| Crystal | Symmetry | Functional | Result |
|---|---|---|---|
| Co3Ir2 | P2/c | r2SCAN meta-GGA | average net Bader charge per Co atom 0.26 e; average net Bader charge per Ir atom -0.40 e |
| Zr2Ti2C3 | C2/m | r2SCAN meta-GGA | average net Bader charge per Zr atom 1.71 e; average net Bader charge per Ti atom 1.45 e; average net Bader charge per C atom -2.11 e |
| Y2NiRuAl | Imm2 | r2SCAN meta-GGA | average net Bader charge per Y atom 1.55 e; average net Bader charge per Ni atom -1.63 e; average net Bader charge per Ru atom -2.39 e; average net Bader charge per Al atom 0.92 e |
| ScAu2Zn4 | P42/mnm | r2SCAN meta-GGA | average net Bader charge per Sc atom 1.66 e; average net Bader charge per Au atom -1.31 e; average net Bader charge per Zn atom 0.24 e |
| Yb3Cu6Sn5 | Immm | r2SCAN meta-GGA | average net Bader charge per Yb atom 1.39 e; average net Bader charge per Cu atom -0.34 e; average net Bader charge per Sn atom -0.43 e |
| Cs2KZrCl6 | Fm-3m | r2SCAN+rVV10 | average net Bader charge per Cs atom 0.89 e; average net Bader charge per K atom 0.84 e; average net Bader charge per Zr atom 2.07 e; average net Bader charge per Cl atom -0.78 e |
| KLiCdO2 | C2/m | r2SCAN meta-GGA | average net Bader charge per K atom 0.81 e; average net Bader charge per Li atom 0.88 e; average net Bader charge per Cd atom 1.06 e; average net Bader charge per O atom -1.37 e |
| LaMn2Ni3 | P6/mmm | r2SCAN meta-GGA | average net Bader charge per La atom 1.39 e; average net Bader charge per Mn atom 0.28 e; average net Bader charge per Ni atom -0.65 e |
| ordered MgIn0.5Ga1.5 | C2/c | r2SCAN meta-GGA | average net Bader charge per Mg atom 1.50 e; average net Bader charge per In atom -0.93 e; average net Bader charge per Ga atom -0.69 e |
| ordered Rb1.5Na0.5MnO4 | P-3m1 | r2SCAN+U | average net Bader charge per Rb atom 0.88 e; average net Bader charge per Na atom 0.90 e; average net Bader charge per Mn atom 2.01 e; average net Bader charge per O atom -0.94 e |
| NbCoRhIn | F-43m | r2SCAN meta-GGA | average net Bader charge per Nb atom 1.18 e; average net Bader charge per Co atom -0.26 e; average net Bader charge per Rh atom -1.19 e; average net Bader charge per In atom 0.28 e |
| La2CuGa3 | P-6m2 | r2SCAN meta-GGA | average net Bader charge per La atom 1.46 e; average net Bader charge per Cu atom -0.69 e; average net Bader charge per Ga atom -0.74 e |